First-principles data

| crystal | symmetry | case | method | result |
|---|---|---|---|---|
| titanium gallium nitride (Ti6GaN) | R-3 | - | MACE-MPA-0 (machine-learned potential) | heat of formation -0.61 eV per atom |
| titanium platinum nickel silicide (TiPtNi2Si4) | Pm | under uniaxial strain of -2% in the [001] direction | PET-OMat-S (machine-learned potential) | V/N 13.8 Å3/atom |